Calculated properties

Compound; Symmetry; Method; Result
GaNi8La3; No. 160; r²SCAN; "La 5d orbital occupancy per atom 2.6; occupied La 5d band center relative to the Fermi level -2.93 eV; La 4f orbital occupancy per atom 0.3; occupied La 4f band center relative to the Fermi level -1.91 eV; Ni 3d orbital occupancy per atom 8.8; occupied Ni 3d band center relative to the Fermi level -1.88 eV"
La(OH)2F; P21/m; r²SCAN; V/N 11.5 A^3/atom
RhTi3Zr2; No. 166; r²SCAN; density of states at the Fermi level 1.13 per eV per atom
Hf3GaCN; P-3m1; r²SCAN; "Hf 5d partial density of states at the Fermi level per eV per Hf atom 0.46; Ga 4s partial density of states at the Fermi level per eV per Ga atom 0.018; Ga 4p partial density of states at the Fermi level per eV per Ga atom 0.16; C 2p partial density of states at the Fermi level per eV per C atom 0.041; N 2p partial density of states at the Fermi level per eV per N atom 0.11"